crystal & space group & system & theory & remark & result \\
\hline
low-density a-InGaZnO4 (ρ = 5.53 g/cm³) & - & Ga atom (neighbours O at 1.83, 1.85, 1.89 and 1.90 Å; nearest metal Ga at 2.66 Å; 2.74 Å from the defect) at an O vacancy (charge +2; the missing O was bonded to 1 In, 2 Ga and 1 Zn; nearest metals In at 2.4 Å, Ga at 2.5 Å, Zn at 2.5 Å, Ga at 2.7 Å and Ga at 3.3 Å) & HSE06 ΔSCF on r2SCAN geometries & not checked against measurements; a learned potential made the glass; without the cell's charged background, about 0.2 eV higher per unit of positive charge & Ga 2p core-level binding energy shift relative to the Ga average in the defect-free film 0.46 eV \\
beta-Ga2O3 & C2/m & As on Ga's site, charge +2, on the Ga site with 4 O at 1.84 to 1.87 Å, atom: Ga with 4 O at 1.82 to 1.93 Å, 3.1 Å from the defect & r2SCAN ΔSCF & such values missed their lab check, which had only other elements & Ga 2p XPS chemical shift vs. the equivalent site in the defect-free crystal 1.01 eV; Ga 2p XPS chemical shift vs. the mean of all gallium sites in the defect-free crystal 1.06 eV; initial-state component of the gallium 2p XPS chemical shift, referenced to the same crystallographic site in the defect-free host 1.02 eV; screening contribution to the Ga 2p binding-energy shift with respect to the corresponding site in the pristine crystal -0.01 eV \\